Task: estimate the r²SCAN+rVV10 result for SiO2(0001) α-quartz surface bearing 9.7 F atoms per square nanometre, after each of 1.4 O atoms per square nanometre was swapped for 2 F atoms (A = 1.44 nm² per surface cell) (remark: from a provisional projection).
Answer: F-Si ICOHP (avg.), added F attached to 1 Si -9.19 eV and mean fluorine–silicon bond order (ICOBI) for added fluorine bound to 1 Si 0.68

Task: estimate the r²SCAN+rVV10 result for HF-dosed β-Si3N4(0001) with 6.0 nm⁻² OH and 6.0 nm⁻² NH, at HF coverage 1.3 nm⁻² (A = 1.50 nm² per surface cell) (remark: a rebuilt layer, which a real surface needn't reach; from a provisional projection; the starting surface has a lower form).
Answer: F-Si ICOHP (avg.), added F attached to 1 Si -8.54 eV and mean fluorine–silicon bond order (ICOBI) for added fluorine bound to 1 Si 0.62